DFT results

Crystal & Case & Theory & Remark & Result \\
\hline
tetragonal (P4mm) BaTiO3(001) sandwiched between short-circuited V(001) electrodes & 17 cation planes thick, ending in TiO2, bcc V strained to fit the film, abrupt single-domain model, at the interface that the polarization points away from & r2SCAN+rVV10 & not checked against measurements; the electrode is strained by up to 5.9% & areal density of O(film)–V(electrode) contacts 12.7 per nm²; minimum distance between O in the film and V in the electrode 1.92 angstrom; average O(film)–V(electrode) contact distance 1.93 angstrom; areal density of Ti(film)–V(electrode) contacts 31.8 per nm²; minimum distance between Ti in the film and V in the electrode 2.89 angstrom; average Ti(film)–V(electrode) contact distance 3.03 angstrom \\
B–Cl bond cleavage in adsorbed BCl on Rh(211), leaving B* and Cl* & - & harmonic transition-state theory on r2SCAN+rVV10//rev-vdW-DF2 & the same calculation in rev-vdW-DF2 missed its lab check on barriers; the slab's lower magnetic state isn't used & 200 °C forward rate constant, log10(k/s⁻¹) 10.1; 300 °C forward rate constant, log10(k/s⁻¹) 10.5; 400 °C forward rate constant, log10(k/s⁻¹) 10.8; log10 of the reverse rate constant in s⁻¹ at 300 °C, per site at unit coverages 4.3 \\